First-principles data

Co2 Ge1 La2 Si1 (P4mm, No. 99) was studied in hybrid DFT (HSE06) (remark: doubtful: it relaxed to a cell whose proportions differ from the given one's by over 8%), where its computed band gap E_g equals 0.00 eV.
As1 B1 Si2 (I-42d, No. 122) was studied in r2SCAN0, where its computed band gap E_g equals 1.40 eV.